Simulation summary

| compound | space group | case | method | conduction band minimum below the vacuum level [eV] |
|---|---|---|---|---|
| PbBr2 | P3m1, no. 156 | freestanding sheet, thickness of 2 layers | LDA | 4.74 |
| SrMg2N2 | P-3m1 | (11-20) surface, 7.3 Å film | HSE06 | 2.40 |
| K4NaCl5 (0 1 0) surface | Immm, no. 71 | 9.2 Å thick film | HSE06@PBE | 1.07 |
| 1T-HfS2 | - | freestanding sheet, thickness of 3 layers | LAK | 5.02 |